First-principles data

crystal; case; method; remark; result
Ag(111) surface carrying 6.9 adsorbed bromine atoms per nm², with no termination before adsorption; reaction Br(g) → Br(surface), cell area 0.86 nm²; RPBE//r²SCAN+rVV10; "r2SCAN+rVV10 missed its lab check; a rebuilt layer, which a real surface needn't reach"; average reaction energy from zero to this coverage -2.02 eV
tetragonal SrTiO3(001) (TiO2 termination), clean at the outset, after O→F exchange of 9.9 O per nm² with 2 F per O removed; reaction O(surface) + 2 HF(g) → 2 F(surface) + H2O(g), cell area 1.21 nm²; rev-vdW-DF2//r²SCAN+rVV10; "not checked against measurements; a rebuilt layer, which a real surface needn't reach; the slab may be too thin"; "average reaction energy from zero to this coverage -1.95 eV; ΔEr averaged over the coverage interval starting at 7.4 nm⁻² and ending at this coverage -1.90 eV"